Calculated properties

When gold substituting for cadmium in Ag₃Cd₃Mg₂ [P6̄m2] (1-in-9 replacement) is calculated with PBEsol (remark: doubtful), the DOS within ~0.4 eV of EF is 0.274 states/eV per atom.
We ran r²SCAN+SOC on the (101) surface plane of La₂O₂Sb [I4/mmm] (7.7 Å slab) (remark: doubtful: the cells may differ in a second way, such as a distortion that only some of them made, so their differences needn't come from the stated change) and found that its workfunction is 1.7 eV.
When the (110) surface plane of AgBO₂ [I4̄2d] (8.2 Å slab) is calculated with PBEsol, the calculated band gap Eg is 1.4 eV.
We ran r2SCAN on Ru₆Ta₅Zr [P2/m] and found that its DOS within ~0.4 eV of EF is 0.638 states/eV per atom.
We ran PBEsol on the (001) surface plane of AuIn₃ [Pmmn] (18.1 Å slab) (remark: doubtful) and found that its DOS within ~0.2 eV of EF is 0.382 states/eV per atom.
We ran HSE12s on monazite-type EuO₄P and found that its largest on-site spin moment is 5.976 μB.
We ran rVV10 on a nanosheet of Hf₂S₄Se₂Zr [C2] (thickness of 3 layers) and found that its electron affinity is 5.3 eV.
When the (112̄0) surface plane of F₂NiPd [R3̄m] (7.1 Å slab) is calculated with PBEsol, the ⟨dNN⟩ is 2.055 Å, the slab thickness between the outermost nuclei is 5.794 Å and the minimum atomic pair distance r_min is 1.885 Å.